Simulation summary

According to PBEsol, the (001) surface plane of Co2Sc3Zr2 (C2/m) (7.4 Å film) has a density of states within about 0.2 eV of the Fermi energy of 1.302 states/eV per atom.
According to optB88-vdW, the (101) surface of LaPd4In2 (I4/mmm) (8.7 Å film) has a density of states within about 0.2 eV of the Fermi energy of 0.485 states/eV per atom.
According to PBEsol+SOC, the (001) surface plane of C2RhU2 (I4/mmm) (12.3 Å film) has a density of states within about 0.2 eV of the Fermi energy of 2.058 states/eV per atom, a max. atomic spin moment ms of 1.014 μB and a maximum on-site orbital magnetic moment (absolute value) of 1.172 μB.
At the PBEsol level, the (110) surface plane of CaSr2 (I4/mmm) (8.7 Å film) shows a density of states within about 0.2 eV of the Fermi energy of 1.217 states/eV per atom.
According to r²SCAN, AuHfIn (I4/mmm) has a density of states within about 0.2 eV of the Fermi energy of 0.252 states/eV per atom.
At the LDA level, the (10-10) surface plane of AlTi2 (P-62m) (4.3 Å film) shows a density of states within about 0.2 eV of the Fermi energy of 1.016 states/eV per atom.
According to HSE06, the (010) surface plane of HfSiTi (Pnma) (9.1 Å film) has a density of states within about 0.2 eV of the Fermi energy of 0.607 states/eV per atom.
At the r²SCAN level, the (100) surface plane of MgSc2Sn2 (P4/mbm) (3.7 Å film) shows a density of states within about 0.2 eV of the Fermi energy of 1.208 states/eV per atom.
At the r²SCAN level, AsCeORu (P4/nmm) shows a density of states within about 0.2 eV of the Fermi energy of 0.603 states/eV per atom, a DOS spin polarization near EF of 63.84 % and a max. atomic spin moment ms of 0.725 μB.
At the mTASK level, ZrIn2Ga (I4/mmm) shows a density of states within about 0.2 eV of the Fermi energy of 0.247 states/eV per atom and an average electron speed at the Fermi level of 8.908 10⁵ m/s.
According to HSE06, the (110) surface plane of Ag4Ba3Sn2 (C2/m) (8.9 Å film) has a density of states within about 0.2 eV of the Fermi energy of 0.594 states/eV per atom.
At the HSE12s level, BIr6Sc2 (Fm-3m) shows a density of states within about 0.2 eV of the Fermi energy of 0.325 states/eV per atom.
At the r²SCAN+rVV10 level, the (110) surface plane of PdTi5 (P4/mmm) (4.1 Å film) shows a density of states within about 0.2 eV of the Fermi energy of 1.121 states/eV per atom.
At the vdW-DF3-opt1 level, the (010) surface plane of Si4Ta3Zr2 (P2_1/c) (3.4 Å film) shows a density of states within about 0.2 eV of the Fermi energy of 0.827 states/eV per atom.
At the LDA level, the (110) surface plane of SnV2 (I4/mmm) (11.4 Å film) shows a density of states within about 0.2 eV of the Fermi energy of 1.218 states/eV per atom.
At the TM level, NTaW (P3m1) shows a density of states within about 0.2 eV of the Fermi energy of 0.602 states/eV per atom and an average electron speed at the Fermi level of 6.009 10⁵ m/s.